## MnRhCoGe [F-43m]
PBEsol+DMFT results
largest lasting moment of a d shell in the paramagnet: 3.679 μB
largest instantaneous moment of a d shell: 3.813 μB

## Cu7Al6 [R-3m], (10-11) surface, 4.1 Å film
r2SCAN meta-GGA results
mean distance to the nearest neighbour: 2.468 Å
distance between the film's outermost nuclei: 3.197 Å
shortest distance between two atoms: 2.376 Å

## Cr<sub>5</sub>Ge<sub>3</sub>C [P6<sub>3</sub>/mcm, No. 193], Mn-for-Cr substitution (8-fold site), 1 in 20
DFT (PBEsol) results
substitution energy: -0.12 eV

## Y<sub>3</sub>Ni<sub>2</sub>Si<sub>2</sub> [Immm, No. 71], (010) facet, 4.1 Å film
DFT (PBEsol) results
density of states within about 0.2 eV of the Fermi level: 1.002 states/eV per atom

## LuAP (lutetium orthoaluminate), (001) facet, 7.6 Å film
r2SCAN meta-GGA results
surface energy: 1.89 J/m2

## Hf2S [P63/mmc], Co substituting for Hf, 1 in 16
HSE06 hybrid DFT results
remark: doubtful: it includes the strain energy of another functional's geometry
substitution energy: 1.27 eV

## Ta4NbGe3 [I4/mcm]
DFT (PBEsol) results
formation energy: -0.44 eV/atom

## Ta<sub>4</sub>CN<sub>3</sub> [P-6m2, No. 187], (11-20) facet, 7.4 Å film
HSE06 hybrid DFT results
theoretical band gap: 0.00 eV

## LaY<sub>4</sub>Ag [P4/mmm, No. 123], (101) facet, 10.4 Å film
HISS+SOC results
density of states within about 0.2 eV of the Fermi level: 1.087 states/eV per atom

## BaAgSn [P4/nmm, No. 129], (100) facet, 12.2 Å film
DFT (PBEsol) results
remark: doubtful
density of states within about 0.2 eV of the Fermi level: 0.553 states/eV per atom

## Ti<sub>4</sub>Cu<sub>5</sub>Ag [Cmmm, No. 65]
PBEsol+DMFT results
largest lasting moment of a d shell in the paramagnet: 0.439 μB
largest instantaneous moment of a d shell: 1.719 μB
mass enhancement of the quasiparticles: 1.433

## GdNiO3 [Pnma], (100) surface, 8.2 Å film
DFT (PBEsol) results
surface energy: 1.30 J/m2